Computed values

Formula; Symmetry; Theory; Result
F₆KMo; Immm; r2SCAN+U shifted to the HSE06 gap; "n(0) 1.41; ε∞ 1.99; 589 nm refractive index 1.43; double refraction at long wavelengths 0.012; optical anisotropy Δn (589 nm) 0.010; threshold energy for direct absorption of 1 per micrometer 5.75 eV"
At₂BrGd; C2/m; r2SCAN+rVV10 shifted to the HSE06 gap; "n(0) 2.06; ε∞ 4.25; 589 nm refractive index 2.15; double refraction at long wavelengths 0.093; optical anisotropy Δn (589 nm) 0.115; Abbe coefficient 17"